First-principles data

bare GaSb(110), reaction Al (adatom) + Ga (top layer) → Al (top layer) + Ga (adatom) (incorporation of an adatom), 1.58 nm² surface cell; r2SCAN+rVV10; average distance from the Al adatom to its bonded host neighbors: 2.96 Å; average Al–host bond length for Al in the top layer: 2.67 Å